Calculated properties

- SrLa2Cu2O6 (I4/mmm): SevenNet-0 (machine-learned potential) E_f -2.3 eV atom⁻¹
- PdInAl (F-43m): SevenNet-0 (machine-learned potential) E_f -0.5 eV atom⁻¹
- PbZn2SeTe2 (Cm): PBEsol E_f -0.3 eV atom⁻¹
- ordered ZnSn0.5Ge0.5O3 (R3): r2SCAN (remark: doubtful: it includes the strain energy of another functional's geometry) E_f -1.8 eV atom⁻¹